DFT results

Pd5Si (#12)
functional: DFT-PBEsol
atomic volume: 14.2 Å³/atom

MoHfSnS6 (#156)
functional: r²SCAN+rVV10
atomic volume: 21.0 Å³/atom

Ni4TiHf2Ge4 (#71), -0.8% uniaxial strain parallel to [010]
functional: r²SCAN+rVV10
atomic volume: 14.2 Å³/atom

LuYN2 (#164), biaxial ε_∥ = +2.4%, (0001) plane
functional: DFT-PBEsol
atomic volume: 14.2 Å³/atom